crystal & system & functional & remark & ¹⁷O quadrupole coupling C_Q (eQV_zz/h) [MHz] \\
\hline
amorphous In-Ga oxide (In:Ga = 3:1) & O atom (bonded to 3 In and 1 Ga; 3.24 Å from the defect) at interstitial H (charge -1; as a hydroxyl; nearest metals In at 2.7 Å, In at 2.7 Å, In at 2.7 Å, In at 2.8 Å and In at 2.9 Å) & HSE06 on r2SCAN geometries & such values missed their lab check; a learned potential made the glass; it may ionize in a larger cell; metals trap two of the electrons, and in HSE06 such forms are almost never as stable as charge +1 & 2.32 \\